DFT results

Calculations on As2Te2Se (space group R-3m) with HSE06 yield a calculated band gap of 0.75 eV. Experimentally, As2Te2Se (amorphous) has an optical gap of 0.83 eV (298 K, photon energy where absorption coefficient is about 8 cm-1, optical transmission).
With r²SCAN+rVV10, we obtain for GaIrMg2 (space group P6_3/mmc) a net moment of 0.00 μB/atom.
Calculations on NiCoGeAs (space group Pmn2_1) with r²SCAN+rVV10 yield a bulk modulus of 153 GPa.
With r²SCAN+rVV10, we obtain for Sc2Te3 (space group Immm) a density of 5.24 g/cm³ and a cohesive energy of 4.59 eV/atom. Experiment gives Sc2Te3 (hexagonal) a density of 5.29 g/cm³ (298 K). Experiment gives Sc2Te3 (phase not stated) a cohesive energy of 4.38 eV per atom (heats of formation).